First-principles data

At the rev-vdW-DF2 level, the band of the Si-O stretch of O bonded to Hf and Si (mixed with the Hf-O stretch of O bonded to Hf and Si; one mode per cell) at the reacting site after the step O-HfBr3* + H2O → O-HfBr2(OH)* + HBr (earlier: HfBr4 binds at O-H and loses Br as HBr) on α-cristobalite SiO<sub>2</sub>(101) surface with 4.9 single silanol groups per nm² (cell covering 1.6 square nanometres) (remark: such values missed their lab check in r2SCAN+rVV10; the product may have lower forms) shows a harmonic frequency of 1010 cm-1.